Computed values

## hydroxylated α-cristobalite SiO2(101) (single silanols, 4.9 OH/nm²), reaction O-H* + AsCl3 → O-AsCl2* + HCl (first ligand exchange), periodic cell with a 1.63 nm² cross section
transition-state theory on HSE06-D3(BJ)//r2SCAN+rVV10 results
remark: r2SCAN+rVV10 missed its lab check on barriers
log10 of the rate of crossing the barrier in s⁻¹ (from the gas at 1 Torr, per free site, 100 °C): -5.0
log10 of the rate of crossing the barrier in s⁻¹ (from the gas at 1 Torr, per free site, 200 °C): -3.9
log10 of the rate of crossing the barrier in s⁻¹ (from the gas at 1 Torr, per free site, 300 °C): -3.2
log10 of the rate of crossing the barrier in s⁻¹ (from the gas at 1 Torr, per free site, 400 °C): -2.6
log10 of the rate constant of crossing the barrier in s⁻¹ (from the adsorbed state, 100 °C): -1.4
log10 of the rate constant of crossing the barrier in s⁻¹ (from the adsorbed state, 200 °C): 1.4

## Ge(111), with one H on each top Ge atom, etch step (*Ge)GeH(OH)2 + H2O(g) → *GeH + GeH(OH)3(g) (H2O breaking the last Ge-Ge back bond), 1.25 nm² cell
transition-state theory on rev-vdW-DF2//r2SCAN+rVV10 results
remark: r2SCAN+rVV10 missed its lab check on barriers
log10 of the rate of crossing the barrier in s⁻¹ (from the gas at 1 Torr, per free site, 25 °C): -16.9
log10 of the rate of crossing the barrier in s⁻¹ (from the gas at 1 Torr, per free site, 250 °C): -8.6
log10 of the rate of crossing the barrier in s⁻¹ (from the gas at 1 Torr, per free site, 600 °C): -4.1
log10 of the rate constant of crossing the barrier in s⁻¹ (from the adsorbed state, 25 °C): -12.4
log10 of the rate constant of crossing the barrier in s⁻¹ (from the adsorbed state, 250 °C): -1.7
log10 of the rate constant of crossing the barrier in s⁻¹ (from the adsorbed state, 600 °C): 4.0

## Si(100)(2×1) with two I atoms per dimer (one on each Si), etch step (*Si)2(*SiI)SiI + HCl(g) → (*Si)2SiICl + *SiHI (HCl breaking the Si-Si dimer bond), periodic slab with a lateral area of 1.18 nm²
transition-state theory on HSE06-D3(BJ)//r2SCAN+rVV10 results
remark: r2SCAN+rVV10 missed its lab check on barriers; includes the strain of a crowded layer
log10 of the rate of crossing the barrier in s⁻¹ (from the gas at 1 Torr, per free site, 25 °C): -37.7
log10 of the rate of crossing the barrier in s⁻¹ (from the gas at 1 Torr, per free site, 250 °C): -20.4
log10 of the rate of crossing the barrier in s⁻¹ (from the gas at 1 Torr, per free site, 600 °C): -11.1
log10 of the rate constant of crossing the barrier in s⁻¹ (from the adsorbed state, 25 °C): -32.5
log10 of the rate constant of crossing the barrier in s⁻¹ (from the adsorbed state, 250 °C): -13.8